Calculations on PbSnCdSe3 (P21/m) with r²SCAN yield a mean electron effective mass of 0.39 m_e. With r²SCAN+D3(BJ), we obtain for C8H8OSe2 (P-1) (external pressure of 2 GPa) (remark: doubtful) a mean electron effective mass of 3.76 m_e. Calculations on GaNbF8 (Cmmm) with rev-vdW-DF2 (remark: doubtful) yield a mean electron effective mass of 6.46 m_e. Calculations on Na2YScTe4 (P2/m) with vdW-DF-C09 (remark: doubtful) yield a mean electron effective mass of 0.52 m_e. Calculations on C6H2Cl2O4 (P21/c) with r²SCAN yield a mean electron effective mass of 3.36 m_e. Calculations on Ca2ZrSnS6 (P21/c) ((001) biaxial strain, ε = -0.8%) with r²SCAN yield a mean electron effective mass of 0.54 m_e. With SOGGA11, we obtain for C6H14P4O4Te2 (P-1) a mean electron effective mass of 0.91 m_e. With HSE06+D3(BJ), we obtain for IBrCl2 (P-1) a mean electron effective mass of 0.55 m_e. Calculations on C23H12F3NO6Te4 (P-1) with HSE06+D3(BJ) (remark: doubtful) yield a mean electron effective mass of 4.38 m_e. Calculations on Be3CdHg3S7 (R3m) (-1% uniaxial strain parallel to [0001]) with r²SCAN yield a mean electron effective mass of 0.16 m_e. With DFT-LDA, we obtain for Cs3Au2I (P4/mmm) a mean electron effective mass of 0.29 m_e. Calculations on Pb2CdI6 (P-31m) with rev-vdW-DF2 (remark: doubtful) yield a mean electron effective mass of 0.45 m_e. Calculations on CsRbZnFeH6 (P3m1) with LMBJ yield a mean electron effective mass of 1.83 m_e. Calculations on C11H17NO3 (P1) (+1.5% uniaxial strain parallel to [001]) with rVV10 (remark: doubtful) yield a mean electron effective mass of 5.05 m_e. With mBJ, we obtain for Ca3MgTe4O16 (C2) a mean electron effective mass of 0.67 m_e. With HSE06+D3, we obtain for C6H6GaIO2 (P-1) a mean electron effective mass of 2.55 m_e. With vdW-DF-cx, we obtain for Tl4MnHfF12 (R-3m) (external pressure of 6 GPa) a mean electron effective mass of 7.00 m_e. Calculations on C4O2Se4 (P21/c) ((010) biaxial strain, ε = -0.75%) with EV93 yield a mean electron effective mass of 2.98 m_e. Calculations on C3H12GaN (R3m) with GGA-PBEsol (remark: doubtful) yield a mean electron effective mass of 2.73 m_e. With HSE, we obtain for Hf2CN4 (P-3m1) ((0001) biaxial strain, ε = +1%) a mean electron effective mass of 0.89 m_e. Calculations on ordered Ga0.125Al0.875Sb0.25As0.75 (Pm) with LAK (remark: doubtful) yield a mean electron effective mass of 0.35 m_e. Calculations on PoBiBr (P3m1) (+3% [11-20] uniaxial strain, lateral dimensions fixed) with rev-vdW-DF2 yield a mean electron effective mass of 0.12 m_e. With r²SCAN+rVV10, we obtain for C8H6CrSe4 (P-1) a mean electron effective mass of 1.49 m_e. Calculations on hexagonal SrNiO3 (P63/mmc) with r²SCAN+rVV10 yield a mean electron effective mass of 1.33 m_e. Calculations on ordered Sn0.25Si0.75O2 (C2) ((001) biaxial strain, ε = +4.5%) with r²SCAN yield a mean electron effective mass of 0.78 m_e. Calculations on Cs6RbKHg4P4 (Cm) with DFT-LDA yield a mean electron effective mass of 0.82 m_e. Calculations on C18H12F4 (P-1) with r²SCAN+D3(BJ) (remark: doubtful) yield a mean electron effective mass of 1.51 m_e. With r²SCAN, we obtain for Bi3CuSiSe7 (P63) a mean electron effective mass of 0.30 m_e. Calculations on orthorhombic perovskite barium titanate (+1.8% shear, axes [001] and [010]) with WC yield a mean electron effective mass of 0.78 m_e. In the lab, unstrained BaTiO3 (P4mm) shows an electron mass of 6.5 m_e. Calculations on HfRuBr6 (P-31m) with r²SCAN+rVV10 (remark: doubtful) yield a mean electron effective mass of 1.49 m_e. With r²SCAN+rVV10, we obtain for α-lead(II) oxide (P4/nmm) a mean electron effective mass of 0.32 m_e. With rVV10, we obtain for C7H7ClO4 (P-1) (external pressure of 0.5 GPa) (remark: doubtful: two programs disagree under rVV10) a mean electron effective mass of 6.48 m_e.